Simulation summary

Formula, Symmetry, Theory, Average volume per atom [Å3/atom]
orthorhombic Y2Pd5Ga3, "Cmc21, no. 36", r²SCAN, 17.4
tetragonal Cs2BaPa2O7, "I4/mmm, no. 139", r²SCAN, 19.6